DFT results

According to HSE06, a Nb dopant on a W site (site 2 of 2) in Rh₂IrW (Amm2) (1 of 8 replaced) has a density of states within about 0.4 eV of the Fermi level of 0.482 states/eV per atom.

At the r2SCAN level, Bi₂SnY₄ (I4̄2d) shows a density of states within about 0.4 eV of the Fermi level of 0.864 states/eV per atom.

At the OFR2 level, a neutral Al-on-Se antisite defect (site 1 of 4) in Al₄GaSe₇ (Pmn2₁) (24 atoms/cell) shows a density of states within about 0.4 eV of the Fermi level of 0.141 states/eV per atom.

At the PBEsol level, LaB₂C₆ (P6/mmm) shows a density of states within about 0.4 eV of the Fermi level of 0.205 states/eV per atom, a shear modulus (Hill average) of 79.00 GPa, a Young's modulus (Hill average) of 203.5 GPa, an elastic constant C11 of 565.1 GPa, an elastic constant C12 of 100.8 GPa and an elastic constant C13 of 29.94 GPa.

According to HSE06, Ta₂P (I4/mcm) has a density of states within about 0.4 eV of the Fermi level of 0.487 states/eV per atom.

At the LDA (VWN) level, Ir₂Si (Fm3̄m) shows a density of states within about 0.4 eV of the Fermi level of 0.799 states/eV per atom.

According to HISS, Rh4CuAl3 (Pmmm) has a density of states within about 0.4 eV of the Fermi level of 0.247 states/eV per atom.

At the r2SCAN level, Zr₂HfO (C2) shows a density of states within about 0.4 eV of the Fermi level of 0.585 states/eV per atom and an energy of mixing from Zr3O and Hf3O in the P6322 structure of 2.034 meV/atom.